Computed values

* 4H-silicon carbide (space group #186), magnesium–oxygen complex (Mg_Si–O_i), 4H polytype, charge +1, spin 1/2, on the quasi-cubic site of Si, about C1 symmetry, nucleus: C with 3 Si at 1.82 to 1.83 Å and 1 Mg at 2.02 Å, 3.52 Å from the atom with the most spin: r2SCAN on HSE06 geometries (remark: in a test radical the isotropic part was over 25% off the all-electron value) isotropic HFCC for ¹³C 16.7 MHz, b(¹³C) (where A∥ = a + 2b) 12.7 MHz
* cubic diamond (carbon), boron–magnesium complex (B_C–Mg_C), charge +1, spin 1, about C3v symmetry, nucleus: C with 4 C at 1.48 to 1.55 Å, 1.48 Å from the atom with the most spin, mean of 3 alike: hybrid DFT (HSE06) isotropic HFCC for ¹³C -7.79 MHz, b(¹³C) (where A∥ = a + 2b) 0.92 MHz, net spin within the atom's Voronoi cell 0.000 electrons, l = 0 projected spin population in the atom's PAW sphere -0.002 electrons, p-projected spin magnetization within the atom's PAW sphere -0.005 electrons